When H on P's site in InAl3P4 [P-43m] (an ordered alloy) is calculated with DD-RSH-CAM, the nearest-neighbour H–Al distance, charge state -2 is 1.59 angstrom and the Δr(H) from the lattice site, q = -2 is 1.08 angstrom.